Simulation summary

1. cleavage of the Si-N bond of SiF₂-NH in ring SiF₂NH(SiH₂NH), a cluster model of silicon nitride, by HF plus H₃O⁺ in water, 1 M pre-complexed etchant, +3 explicit H2O, associative route, alternative to the lowest route found: LC-ωPBE-D3(BJ)/SMD//B3LYP-D4 (remark: this method missed its lab check; a structure keeps a stray imaginary mode; ωB97M-V's Si-N barriers are far below those from measured etch rates) maximum Gibbs energy rise from the reactants or any minimum to a later transition state at 25 °C 36.1 kJ mol⁻¹
2. H diffusion along the Σ5(310)[001] symmetric tilt GB in bcc W: RPBE (remark: the same calculation in r2SCAN missed its lab check) substitutional hydrogen energy relative to the most stable hydrogen state there 2.02 eV, relative energy of interstitial H, referenced to the most stable H state there 0.00 eV
3. lone Ga adatom on F/Si(111) with every first-layer Si atom bearing one F: HSE06+D3(BJ)//r2SCAN+rVV10 (remark: the same calculation in r2SCAN+rVV10 missed its lab check on metal adatoms; D3's coefficients switch near this geometry; the program warned about an electronic state; an idealized termination) adsorption energy relative to the free atom (negative = bound) -1.584 eV
4. MgO in Fm-3m, cubic, Mg vacancy adjacent to a Ti substitutional on Mg (VMg–TiMg), charge +1, spin 1/2, about Cs symmetry, nucleus: Mg with 6 O at 2.01 to 2.23 Å, 2.23 Å from the atom with the most spin: PBEsol on HSE06 geometries (remark: HSE06, which gave the structure, may spread the hole too far) ²⁵Mg quadrupolar coupling constant C_Q 2.45 MHz, site spin magnetisation (Voronoi-cell integration) 0.005 electrons
5. a-SiO₂ with OH:Si = 1:6 (Si₃₆O₇₅H₆ cell), reaction Si-O + HBr → Si-Br + H-O of one molecule with one Si-O bond, for one 1.61 Å Si–O bond selected for low product energy, attacked Si coordinated by 4 O, leaving O by 2 Si, Si–O–Si angle 141°: rev-vdW-DF2 on r2SCAN+rVV10 geometries (remark: not checked against measurements; the glass is a bond-switching model) pre-reactive complex energy relative to the separated reactants (free molecule and empty glass) -0.04 eV
6. (101)-oriented α-cristobalite SiO₂ with a single-silanol surface concentration of 4.9 × 10¹⁴ cm⁻², N atom (in C12H33N4Ti; bonded to 2 C and Ti; N-C 1.45 to 1.46 Å, N-Ti 1.98 Å) of reacted Ti(NEtMe)4 (turned into C12H33N4Ti (with H from the slab, on O)), adsorption density 0.61 nm⁻²: HSE06 ΔSCF on r2SCAN+rVV10 geometries (remark: not checked against measurements; other products may be lower) core-level N 1s binding-energy shift (relative to N bonded to 2 C and Ti in gaseous Ti(NEtMe)4) 0.00 eV
7. gas-phase dissociative electron attachment e⁻ + SeMe(NiPr2) → Se(NiPr2) + CH3⁻: ωB97M-V//ωB97X-D3(BJ) (remark: not checked against measurements) thermochemical threshold E_th(0 K) 2.08 eV
8. hydrolysis of the Si–N bond in the silicon nitride cluster model Si(NH₂)₃-NH₂ by water in aqueous solution, no further explicit solvent waters, etchant at 1 M, associative pathway: PBE0-D3(BJ)/SMD//B3LYP-D4 (remark: this method missed its lab check; ωB97M-V's Si-N barriers are far below those from measured etch rates) maximum Gibbs energy rise from the reactants or any minimum to a later transition state at 25 °C 97.4 kJ mol⁻¹, decadic logarithm of the Eyring–Polanyi rate per bond in s⁻¹ at 25 °C in neat water -4.3
9. an extra Ar atom in amorphous Ti37Al27C36, in one cell, at the most stable site, with nearby atoms Al 2.72, Ti 2.78, Ti 2.90, C 2.94, Al 3.07, C 3.08, C 3.08, Ti 3.22, Ti 3.55 Å away, without zero-point energy: PBEsol on rescaled r2SCAN geometries (remark: not checked against measurements; a site's energy may be too low, if the glass itself settled; a most stable site has a host atom moved to another place, and a lower one may have been missed; a learned potential made the glass) incorporation energy at the most stable site per atom, relative to Ar gas 3.77 eV
10. Ge in Fd-3m, cubic, Pb on Ge's site at the Lomer edge dislocation, Burgers vector 1/2⟨110⟩, line along ⟨110⟩, glide plane (001), core structure: 5/7 ring, one defect per 16.1 Å of line: HSE06 on r2SCAN geometries (remark: not checked against measurements; an electronic state is unsure; the crystal between the cell's cores is strongly sheared) equilibrium charge state q at the dislocation core for E_F = E_VBM + 12% of E_g 0.00 e, stable q (bulk site, E_F 12% of the way from VBM to CBM) 0.00 e
11. HfO₂ in Pca2₁, orthorhombic, Ir substitutional on Hf (IrHf), chemical potentials referenced to the elemental phases: HSE (remark: an unsure finite-size correction; a hybrid suits this metal reservoir poorly; not checked against measurements) defect formation energy of the -5 charge state for E_F at the valence band edge 31.10 eV
12. CH₄ on the fully C–H terminated 4H-SiC(000-1) surface, 1.02 intact molecules per nm²: r2SCAN+rVV10 shortest adsorbate-surface C(ads)···H(surf) contact (non-bonded) 3.05 angstrom, maximum change in C–H bond length upon adsorption 0.001 angstrom
13. the reaction SiH3N(CH3)2* → N(CH3)2* + SiH3* on Si-terminated NbSi2(10-12) precovered with 16.9 Nb per nm², 1.53 nm² cell: harmonic transition-state theory on r2SCAN+rVV10//rev-vdW-DF2 (remark: the same calculation in rev-vdW-DF2 missed its lab check on clean surfaces' barriers; the surface itself rearranges; counts from the reactant's rearranged layer; the layer is metastable; only an estimate, as no saddle converged; may be too fast, as any rise to the separated fragments isn't counted) log₁₀ of the surface reaction probability per collision from the gas phase at 300 °C 0.0
14. CH₃CHCH₂(ads) on NiAl(100) with Al termination: RPBE//rev-vdW-DF2 (remark: the same calculation in rev-vdW-DF2 missed its lab check) energy of adsorption (negative = exothermic) -1.00 eV, E_f (vs. CH₄(g), H₂(g)) 2.04 eV
15. zinc-blende SiGe in F-43m, Hg on Si's site, an ordered alloy, charge 0, spin 1, about C3v symmetry, nucleus: Si with 4 Ge at 2.40 Å, 5.97 Å from the atom with the most spin, mean of 6 alike: r2SCAN on HSE06 geometries (remark: the ground state is unsure; the isotropic part lacks core polarization) isotropic part of the ²⁹Si hyperfine tensor -4.32 MHz, ²⁹Si anisotropic HFCC A_aniso (A∥ = A_iso + 2A_aniso) -1.26 MHz
16. slab model of the monoclinic ZrO₂ (001) surface (P21/c, free-standing, 6 cation layers), (2×1) slab cell, clean, 2 Al-for-Zr substitution and 1 V_O per 54 Å² surface unit cell, dopants in the surface cation plane: one-shot HSE06 on r2SCAN+rVV10 orbitals and geometries (remark: not checked against measurements) Al solution energy referenced to α-Al2O3 and m-ZrO₂ 0.299 eV per Al